DFT results

According to r2SCAN+U, cubic Cu7 La1 O12 (space group Im-3) has a calculated band gap E<sub>g</sub> of 0.60 eV.

According to r2SCAN, orthorhombic As1 Cd1 Ge1 P1 (space group I2<sub>1</sub>2<sub>1</sub>2<sub>1</sub>) has a lattice thermal conductivity along the most conductive direction at 300 K (BTE, r2SCAN) of 8.66 W m⁻¹ K⁻¹.

At the r2SCAN+rVV10 level, the (1 0 2) face of tetragonal ordered CdTe<sub>0.5</sub>Se<sub>0.5</sub> (space group I-42d) shows a γ<sub>surf</sub> of 0.42 J/m2.

At the r2SCAN level, the (02-21) face of rhombohedral Al12 La3 O48 Sb1 Sc7 Y9 (space group R3) shows a γ<sub>surf</sub> of 1.49 J/m2.